CoCr₃, film with its surfaces parallel to the (001) planes, slab thickness ca. 8 Å, Miller indices {110} in the underlying cubic lattice, Fe substitution at the outermost Co positions by DFT (PBEsol) (remark: doubtful) -> electronic density of states near the Fermi level (within about 0.2 eV) 1.065 states/eV per atom, spin polarization near EF 23.53 %, largest atomic spin magnetic moment 1.730 μB
IrBaGe (P4/nmm, tetragonal) by DFT (PBEsol) -> computed VBM–CBM gap 0.00 eV
NbSn₃TiS₁₀ (P3m1, trigonal), neutral sulfur on the tin site (S_{Sn}) (site 1 of 3), 45-atom host supercell, chemical potentials taken from the elemental phases by DFT-LDA (remark: doubtful: it includes the strain energy of another functional's geometry) -> defect formation energy 1.96 eV
Bi₂In₂CuAg (F222, orthorhombic) by DFT (PBEsol) -> formation enthalpy 0.06 eV/atom